Simulation summary

crystal	symmetry	system	theory	remark	principal ¹³C hyperfine value (smallest in size) [MHz]	principal ¹³C hyperfine value (middle in size) [MHz]	principal ¹³C hyperfine value (largest in size) [MHz]	core-polarization part of the isotropic ¹³C hyperfine coupling [MHz]
C	Fd-3m	N on C's site next to S on C's site, charge 0, spin 1/2, about Cs symmetry, nucleus: C with 3 C at 1.49 to 1.53 Å and 1 S at 1.77 Å, 1.77 Å from the atom with the most spin	HSE	this charge is never the stable one	162	162	197	-10.7
4H-SiC	P63mc	S on C's site next to a vacancy of Si, 4H polytype, charge +1, spin 3/2, on the hexagonal site of Si and the quasi-cubic site of C, about Cs symmetry, nucleus: C with 4 Si at 1.88 to 1.90 Å, 2.91 Å from the atom with the most spin, mean of 2 alike	HSE	a state with opposed spins is lower; the ground state is unsure	4.79	4.87	9.20	-1.35